DFT results

Si(111) with one Si-H bond per outermost atom, of which 0.9 per nm² are converted to Si-Cl, recoil ejection of SiCl from the surface, kick along the outward normal to the group SiCl as a whole, which has 3 Si-Si bonds to the surface and whose Si lies 2.09 Å below the highest atom, 1.15 nm² cell at 0 K, one trajectory after a recoil of 9.622 eV by r²SCAN molecular dynamics → normal translational energy of SiCl at t = 126.26 fs 0.70 eV